First-principles data

C_{N} (next to 6 Al) in Al3InN4 (space group Pm-3m) (doped with 3.12% carbon) was studied in DFT-LDA, where its unit-cell parameter a equals 4.225 Å, its average nearest-neighbor distance at the 6-coordinate dopant site equals 2.089 Å and its relative change in volume per atom equals 0.118 %.
The (110) surface of NaAgCl2 (space group P4/mmm) (5.5 Å film) was studied in HSE06@PBE, where its computed direct band gap equals 4.364 eV.
Within r2SCAN meta-GGA, the (110) Ti2ZnSn surface (space group Pmmm) (4.7 Å thick film) is found to have a work function φ of 4.56 eV.
Within DFT-LDA, the (10-10) TiSiC2 surface (space group P6_3mc) (13.8 Å thick film) is found to have an EA of 3.26 eV.
The (100) surface of GeSi5 (space group Imm2) (3.9 Å film, hydrogen-capped) was studied in DFT (PBE), where its ionization energy equals 5.10 eV.
the (11-20) h-MgO surface (10.5 Å thick film) was studied in DFT (PBE), where its EA equals 2.16 eV. When MgO (Fm-3m) is measured, the electron affinity is 1 eV.
The (010) surface of Bi3Sb (space group Cm) (9.1 Å film) was studied in DFT (PBEsol), where its ionization energy equals 4.32 eV.
Within DFT (PBEsol), a thin film exposing the (11-20) face of ScB2 (~11 Å thick, outermost Sc replaced by Al) is found to have an avg. NN distance r_NN of 1.979 Å, a vertical height h between the lowest and highest atoms of 9.122 Å and a nearest-neighbour separation between a substitutional atom and the host film of 2.427 Å.